{"compound": "LiCaAlN2", "space_group": "P21/c", "method": "r2SCAN", "crystal density [g/cm^3]": 2.98, "formation energy with respect to competing phases [meV atom⁻¹]": -24, "cohesive energy of the solid [eV/atom]": 4.59}
{"compound": "CsTlH", "space_group": "R-3m, No. 166", "method": "r2SCAN", "crystal density [g/cm^3]": 5.66, "formation energy with respect to competing phases [meV atom⁻¹]": -12, "cohesive energy of the solid [eV/atom]": 1.89, "electronic DOS g(EF) [per eV per atom]": 0.06}
{"compound": "LiIn(TeO₃)₂", "space_group": "P3, No. 143", "method": "r2SCAN", "crystal density [g/cm^3]": 5.04, "formation energy with respect to competing phases [meV atom⁻¹]": 54, "cohesive energy of the solid [eV/atom]": 4.00}
{"compound": "Ta3Au7Cd6", "space_group": "P4/mmm", "system": "no spin", "method": "r2SCAN+rVV10", "crystal density [g/cm^3]": 14.75, "cohesive energy of the solid [eV/atom]": 3.91, "electronic DOS g(EF) [per eV per atom]": 0.326}
{"compound": "LiCaSb", "space_group": "Pnma, No. 62", "method": "optB86b-vdW", "crystal density [g/cm^3]": 3.89, "formation energy with respect to competing phases [meV atom⁻¹]": -89}
{"compound": "TaPt₃", "space_group": "Pmmn, No. 59", "method": "r2SCAN", "crystal density [g/cm^3]": 20.40, "formation energy with respect to competing phases [meV atom⁻¹]": -87, "cohesive energy of the solid [eV/atom]": 7.01, "electronic DOS g(EF) [per eV per atom]": 0.50}
{"compound": "Zr₂Nb₃Mo", "space_group": "R-3m, No. 166", "method": "r2SCAN", "crystal density [g/cm^3]": 7.84, "formation energy with respect to competing phases [meV atom⁻¹]": 33, "cohesive energy of the solid [eV/atom]": 6.07, "electronic DOS g(EF) [per eV per atom]": 1.46}
{"compound": "RaLaAgCl6", "space_group": "P-6", "method": "r2SCAN+rVV10", "crystal density [g/cm^3]": 4.79, "formation energy with respect to competing phases [meV atom⁻¹]": 30, "cohesive energy of the solid [eV/atom]": 4.27}
{"compound": "Nb₂Mo₂O₁₁", "space_group": "C2/m, No. 12", "method": "r2SCAN+D4", "crystal density [g/cm^3]": 4.66, "formation energy with respect to competing phases [meV atom⁻¹]": 29}
{"compound": "Y2RhAu", "space_group": "Fm-3m", "method": "PBE", "crystal density [g/cm^3]": 9.08, "formation energy with respect to competing phases [meV atom⁻¹]": 42, "cohesive energy of the solid [eV/atom]": 5.11, "electronic DOS g(EF) [per eV per atom]": 0.58}
{"compound": "alpha-gallium mononitride", "method": "r2SCAN", "crystal density [g/cm^3]": 6.11, "formation energy with respect to competing phases [meV atom⁻¹]": -645, "cohesive energy of the solid [eV/atom]": 4.47, "lab value": "density 6.15 g/cm³ (298 K), cohesive energy 4.48 eV per atom (wurtzite)"}
{"compound": "Sr₄Sb₄I₃", "space_group": "I4/mmm, No. 139", "method": "optB86b-vdW", "crystal density [g/cm^3]": 5.34, "formation energy with respect to competing phases [meV atom⁻¹]": 102, "electronic DOS g(EF) [per eV per atom]": 0.24}
{"compound": "Nb₂Ir₂SnSb", "space_group": "P-4m2, No. 115", "method": "r2SCAN", "crystal density [g/cm^3]": 11.24, "formation energy with respect to competing phases [meV atom⁻¹]": 75, "cohesive energy of the solid [eV/atom]": 6.04, "electronic DOS g(EF) [per eV per atom]": 0.57}
{"compound": "InSn₄", "space_group": "Cmmm, No. 65", "method": "PBEsol", "crystal density [g/cm^3]": 7.36, "electronic DOS g(EF) [per eV per atom]": 0.49}
{"compound": "LiPd₂H", "space_group": "R-3m, No. 166", "method": "r2SCAN", "crystal density [g/cm^3]": 8.05, "formation energy with respect to competing phases [meV atom⁻¹]": 141, "cohesive energy of the solid [eV/atom]": 3.23, "electronic DOS g(EF) [per eV per atom]": 0.26}
{"compound": "Sc₂Ir₅P₂", "space_group": "P4/mmm, No. 123", "method": "r2SCAN", "crystal density [g/cm^3]": 13.66, "cohesive energy of the solid [eV/atom]": 6.58, "electronic DOS g(EF) [per eV per atom]": 0.327}
{"compound": "t-barium tin tetrafluoride", "method": "r2SCAN+rVV10", "crystal density [g/cm^3]": 5.49, "formation energy with respect to competing phases [meV atom⁻¹]": -40, "cohesive energy of the solid [eV/atom]": 4.93, "lab value": "density 5.15 g/cm³ (tetragonal, X-ray density)"}
{"compound": "LiInSnSe₄", "space_group": "I-4, No. 82", "method": "r2SCAN+rVV10", "crystal density [g/cm^3]": 4.74, "formation energy with respect to competing phases [meV atom⁻¹]": 30, "cohesive energy of the solid [eV/atom]": 3.40}
{"compound": "KNa₂Li₂Bi₄", "space_group": "Cm, No. 8", "method": "r2SCAN+rVV10", "crystal density [g/cm^3]": 5.79, "formation energy with respect to competing phases [meV atom⁻¹]": 75, "cohesive energy of the solid [eV/atom]": 2.24, "electronic DOS g(EF) [per eV per atom]": 0.19}
{"compound": "Ra2Pd2Ag", "space_group": "Immm", "method": "r2SCAN", "crystal density [g/cm^3]": 9.00, "cohesive energy of the solid [eV/atom]": 3.20, "electronic DOS g(EF) [per eV per atom]": 0.357}
{"compound": "LiAlW₂O₈", "space_group": "P-4m2, No. 115", "method": "r2SCAN", "crystal density [g/cm^3]": 5.82, "formation energy with respect to competing phases [meV atom⁻¹]": 125, "cohesive energy of the solid [eV/atom]": 6.10}
{"compound": "LiCdBS3", "space_group": "P31", "method": "r2SCAN", "crystal density [g/cm^3]": 3.09, "formation energy with respect to competing phases [meV atom⁻¹]": 42, "cohesive energy of the solid [eV/atom]": 3.79}
{"compound": "LiInTiS₄", "space_group": "Imma, No. 74", "method": "r2SCAN", "crystal density [g/cm^3]": 3.44, "formation energy with respect to competing phases [meV atom⁻¹]": 53, "cohesive energy of the solid [eV/atom]": 4.16}
{"compound": "LiW2N4H3", "space_group": "R3m", "method": "vdW-DF3-opt2", "crystal density [g/cm^3]": 8.29}